At the DFT (r2SCAN) level, NiPd2Si6 (space group P-3m1) shows a cell volume per atom of 15.0 Å3/atom.